Simulation summary

Formula; Space group; Case; Method; Remark; Result
NaScTe2; No. 166; -; DFT-PBEsol; -; "strong-absorption onset (α = 10 μm⁻¹) 1.426 eV; reflectance R at λ = 589 nm 39.75 %; refractive index at 589 nm 3.250; extinction coefficient k at 589 nm 1.875; refractive index at 193 nm 1.788; extinction coefficient k at 193 nm 1.905"
AsGaHNa; No. 186; -; DFT-r2SCAN; -; "strong-absorption onset (α = 10 μm⁻¹) 2.731 eV; reflectance R at λ = 589 nm 27.07 %; refractive index at 589 nm 3.145; extinction coefficient k at 589 nm 0.260; refractive index at 193 nm 1.880; extinction coefficient k at 193 nm 1.988"
AsB8N2P3Sb2; No. 5; -; GW (G0W0@HSE06); -; "strong-absorption onset (α = 10 μm⁻¹) 3.490 eV; reflectance R at λ = 589 nm 28.09 %; refractive index at 589 nm 3.255; extinction coefficient k at 589 nm 0.000; refractive index at 193 nm 3.035; extinction coefficient k at 193 nm 2.883"
Ag2HfO6W; No. 146; -; DFT-HSE06; doubtful: two programs disagree under PBEsol; "strong-absorption onset (α = 10 μm⁻¹) 4.097 eV; reflectance R at λ = 589 nm 12.87 %; refractive index at 589 nm 2.119; extinction coefficient k at 193 nm 0.740"
yavapaiite-type GeO8P2Sr; No. 12; biaxial ε_∥ = +2.4%, (001) plane; vdW-DF2; -; "strong-absorption onset (α = 10 μm⁻¹) 4.041 eV; reflectance R at λ = 589 nm 8.516 %; refractive index at 589 nm 1.824; extinction coefficient k at 589 nm 0.000; refractive index at 193 nm 1.899; extinction coefficient k at 193 nm 0.194"
Cu2ZnSiSe4; Pmn21; at 0.5 GPa; HSE12; -; "strong-absorption onset (α = 10 μm⁻¹) 3.541 eV; reflectance R at λ = 589 nm 22.40 %; refractive index at 589 nm 2.797; extinction coefficient k at 589 nm 0.002; refractive index at 193 nm 2.671; extinction coefficient k at 193 nm 1.511"
cubic RbCdF3; Pm-3m; -; PBEsol+D3(BJ); -; "strong-absorption onset (α = 10 μm⁻¹) 5.371 eV; reflectance R at λ = 589 nm 5.226 %; refractive index at 589 nm 1.593; extinction coefficient k at 589 nm 0.000; refractive index at 193 nm 1.808; extinction coefficient k at 193 nm 0.463"
O3SnTi; No. 167; -; DFT-r2SCAN; -; "strong-absorption onset (α = 10 μm⁻¹) 2.442 eV; reflectance R at λ = 589 nm 30.06 %; refractive index at 589 nm 3.422; extinction coefficient k at 589 nm 0.124"